Task: estimate the rev-vdW-DF2//r²SCAN+rVV10 result for the reaction Bi (adatom) + Ge (top layer) → Bi (top layer) + Ge (adatom) (an adatom's exchange into the top layer) on clean Si(001)-2×1, with its top layer of Ge (2.36 nm² cell) (remark: not checked against measurements).
Answer: energy of reaction -0.30 eV

Q: What does r²SCAN+rVV10//rev-vdW-DF2 give for the surface reaction SiHF* → SiH* + F* on the Ni-terminated δ-Ni2Si(100) surface (axes b < a < c) (remark: not checked against measurements)?
A: The reaction energy relative to isolated adsorbed species, without coadsorbate interactions is 0.70 eV.

Q: What does RPBE//rev-vdW-DF2 give for scission of surface-bound CH2C(O)CHCHCHCHCH into surface-bound CH2C(O)CHCHCH and C2H2 on Mo(110) (remark: not checked against measurements)?
A: The reaction energy relative to isolated adsorbed species, without coadsorbate interactions is -0.94 eV.

Q: What does rev-vdW-DF2 give for the reaction HCHO* → HCO* + H* on Co(0001) (remark: not checked against measurements)?
A: The reaction energy relative to isolated adsorbed species, without coadsorbate interactions is -0.28 eV.

Q: What does rev-vdW-DF2 give for the reaction SiH2N(CH3)2* → N(CH3)2* + SiH2* on Si-terminated tetragonal WSi2(112) (remark: not checked against measurements)?
A: The reaction energy relative to isolated adsorbed species, without coadsorbate interactions is 0.10 eV.

Q: What does r²SCAN on r²SCAN+rVV10 geometries give for the reaction Si-O + H2O → Si-OH + H-O of one molecule with one Si-O bond in Si28B6P4O75 glass (a borophosphosilicate with Si, B and P in the atomic proportions 14:3:2) (minimum over the sampled bonds of this type) (remark: the same calculation in r2SCAN+rVV10 missed its lab check on reaction energies; the glass is a bond-switching model)?
A: The overall reaction energy from the free gas molecule and guest-free glass to the product (negative if downhill) is -0.54 eV.

Task: estimate the optB88-vdW//rev-vdW-DF2 result for the reaction Ru(CH3C(CH2)CH3)Cl(CO)3* → RuCl(CO)3* + CH3C(CH2)CH3* on Al-terminated RuAl(100) (remark: this method puts whole depositions too far uphill).
Answer: reaction energy relative to isolated adsorbed species, without coadsorbate interactions -0.58 eV

Q: What does rev-vdW-DF2//r²SCAN+rVV10 give for the reaction Hf(NMe2)4 → Hf(NMe2)3* + NMe2* (Hf(NMe2)4 = tetrakis(dimethylamido)hafnium) at a full inhibitor layer of iodoethane (bound by EtI → C2H4* + I* + ½ H2; 2.5 per nm²) on clean (0001) surface of ruthenium (surface cell area 1.57 nm²) (remark: not checked against measurements; the inhibitors move aside, over an unknown barrier)?
A: The reaction energy from the separated reactants to the adsorbed products is 0.37 eV.